First-principles data

Formula; System; Theory; Remark; ΔBE(Ni 2p3/2) vs. the substrate peak [eV]; Initial-state contribution to the Ni 2p3/2 core-level shift relative to the substrate peak [eV]; Final-state (screening) contribution to the Ni 2p3/2 binding energy shift from the substrate line [eV]
bare (010) surface of NiSi (space group Pnma, b < a and b < c); "surface Ni atom (bonded to 4 Si, and to C and Al of the adsorbate; 0.3 Å above the adsorbate-free surface's top heavy atom) beside intact adsorbed AlMe2(OiPr), surface coverage 0.44 nm⁻²"; r2SCAN ΔSCF on r2SCAN+rVV10 geometries; "its lab check passed, but had no case like this; the thin slab distorts; the surface is metastable, as it has a lower form; at best metastable, as a reacted form is lower"; -0.84; -0.79; -0.05
Ni(111) (clean surface); "surface Ni atom (bonded to 9 Ni, and to Cl and Mo of the adsorbate; 0.1 Å above the adsorbate-free surface's top heavy atom; one of 2 alike) beside the adsorbed product of the step MoCl5 → MoCl4* + Cl*, surface coverage 1.20 nm⁻²"; r2SCAN ΔSCF on r2SCAN+rVV10 geometries; "its lab check passed, but had no case like this; the product may have lower forms; about the mean of a spin-split line"; -0.11; -0.14; 0.03